First-principles data

Q: What does LAK on r²SCAN geometries give for an O atom (bonded to 3 Ga at 1.83 to 1.95 Å) (the highest in coupling of 3 such) in amorphous ternary oxide containing gallium and zinc in a mole ratio of 5 to 1 (defect-free, quenched sample 4) (remark: such values missed their lab check; a learned potential made the glass)?
A: The quadrupole coupling C_Q of ¹⁷O is 5.09 MHz.

Q: What does r²SCAN give for an O atom (bonded to 3 In and 1 Zn; 2.66 Å from the defect) at an O vacancy (charge +2; the missing O was bonded to 1 In and 3 Zn; nearest metals Zn at 1.9 Å, Zn at 2.3 Å, Zn at 2.4 Å, In at 2.5 Å and In at 3.3 Å) in amorphous In-Zn oxide (In:Zn = 2:1) (remark: not checked against measurements; a learned potential made the glass; without the cell's charged background, about 0.2 eV higher per unit of positive charge; with the core hole its sign may differ)?
A: The initial-state O 1s binding-energy shift (relative to its element's mean in the defect-free film) is 0.45 eV and the initial-state O 1s binding-energy shift (relative to the same atom without the defect) is 0.23 eV.

Q: What does DD-PBE0 on HSE06 geometries give for niobium substituting for hafnium neighboring tin substituting for hafnium in monoclinic HfO2 (charge 0, spin 1/2, about C1 symmetry, nucleus: Nb with 7 O at 1.98 to 2.27 Å, part of the defect and with the most spin)?
A: The net spin on the atom (in its Voronoi cell) is 0.753 electrons.

Q: What does HSE give for calcium substituting for gallium neighboring hafnium substituting for gallium in beta-Ga2O3 (in its lowest form at each charge) (remark: the supercell may bias an open shell's anisotropy; not checked against measurements)?
A: The slope of the formation energy with tensile biaxial strain in the (001) plane (charge +1, Fermi level at the valence band top) is -349 meV/% and the slope of the formation energy with tensile strain under uniaxial stress along [100] (charge +1, Fermi level at the valence band top) is -75 meV/%.

Q: What does CCSD(T)//ωB97X-D3(BJ) give for the gas-phase dissociative ionization e⁻ + ReO2(NMe2) → ReO2 + NMe2⁺ (rearranged) + 2 e⁻ (remark: not checked against measurements; some of this molecule's thresholds have a large triples correction)?
A: The thermochemical threshold energy at 0 K is 10.27 eV.

Task: estimate the r²SCAN molecular dynamics result for the recoil ejection of O from the surface of TiN(100) slab, bare before N was replaced by 2 O at 11.2 per nm² (kick along the outward normal to the O atom, which has 2 O-Ti bonds to the surface and lies 0.08 Å below the highest atom, 0.71 nm² cell at 0 K, one trajectory after a recoil of 11.31 eV).
Answer: magnetic moment within the O's atomic spheres (at 56.5 fs) 1.23 μB and magnetic moment within the O's atomic spheres (at 72.25 fs) 1.25 μB

Q: What does rev-vdW-DF2//r²SCAN+rVV10 give for the etch step Br2(g) → Br (held as an anion, near the surface but with no covalent bond to it) + Br (on a further Ge and a further Ge), with the surface's Ge-Ge parted (the first reaction of Br2 near the Ge-Ge back bond of (*Ge)2GeBr2; once the site has reacted with 1 HBr) on Ge(100)-(2×1), with one H on each dimer atom (1.28 nm² cell) (remark: r2SCAN+rVV10 missed its lab check on barriers; another bond may react more easily)?
A: The activation barrier (from the adsorbed state) is 0.26 eV, the transition-state energy (relative to the separated reactants) is -0.27 eV, the reverse barrier is 0.51 eV and the overall barrier (largest rise from any state to a later one) is 0.26 eV.

Task: estimate the r²SCAN result for vacancy-mediated migration of cadmium in MoP (P-6m2, #187) (on Mo's site, paired with a vacancy of Mo) (remark: a structure wasn't relaxed in its final electronic state).
Answer: Bader charge of Cd (at the transition state) 0.67 e, magnetic moment of Cd (at the transition state) 0 μB, relaxation volume (at the transition state) 13.6 Å³, shortest Cd-P distance (at the transition state) 2.56 Å and shortest Cd-Mo distance (at the transition state) 3.14 Å

Task: estimate the HISS result for a Si vacancy with added 3 H near the interface of SiO2 on the polar faces of 4H-SiC (0.7 Å into the 4H-SiC from interface 1, the Si face, (0001), of 4H-SiC against SiO2) (remark: one site in one model; the passivant doesn't stay bonded at the defect; the defect moves or rebonds away from this site; includes a wider rearrangement of the stack; its rebonding leaves an atom further out short of a bond; its depth differs with its charge; the same calculation in HSE06 missed its lab check).
Answer: transition level above valence band of 4H-SiC (+4/+1) 0.13 eV

Task: estimate the HISS result for the arsenic-vacancy–fluorine complex near the interface of Al2O3-capped cation-terminated In0.5Ga0.5As(001) (7.9 Å into the In0.5Ga0.5As from interface 1, the upper cation-terminated (001) face of In0.5Ga0.5As against Al2O3) (remark: one site in one model; not checked against measurements).
Answer: passivation reaction energy (negative if exothermic) exchanging atoms with F2 molecules (Fermi level at mid-gap of In0.5Ga0.5As) -4.05 eV and passivation reaction energy (negative if exothermic) from HF, releasing 1/2 H2 (Fermi level at mid-gap of In0.5Ga0.5As) -1.01 eV

Q: What does r²SCAN on HSE06 geometries give for silicon substituting for zirconium neighboring a vacancy on the oxygen sublattice in m-ZrO2 (charge +1, spin 1/2, on the O site with 3 Zr at a mean 2.09 Å, about C1 symmetry, nucleus: O with 3 Zr at 2.05 to 2.13 Å, 3.49 Å from the atom with the most spin) (remark: this charge is never the stable one; in a test radical the isotropic part was over 25% off the all-electron value)?
A: The isotropic ¹⁷O hyperfine coupling a is -11.5 MHz and the axial ¹⁷O hyperfine coupling b (A∥ = a + 2b) is -3.66 MHz.

Q: What does TASK give for F on N's site near the interface of Si3N4 on the polar faces of GaN (3.2 Å into the GaN from interface 1, the Ga face, (0001), of GaN against Si3N4) (remark: one site in one model; the same calculation in HSE06 missed its lab check)?
A: The transition level above valence band of GaN (+2/0) is 2.24 eV.